Calculated properties

LAK on r2SCAN geometries predicts that a Zn atom (bonded to 4 O; 3.51 Å from the defect) at an O vacancy holding one H (charge +1; as H on metal; the missing O was bonded to 1 Ga and 3 Zn; nearest metals Ga at 1.8 Å, Zn at 1.9 Å, Zn at 2.9 Å, Zn at 3.1 Å and Ga at 3.3 Å) in amorphous InGaZnO4 (cooled at 3 K/ps) (remark: such values missed their lab check; a learned potential made the glass; includes a lasting rearrangement of the glass; the sign means little, as η is near 1) has a C_Q(⁶⁷Zn) of 17.0 MHz.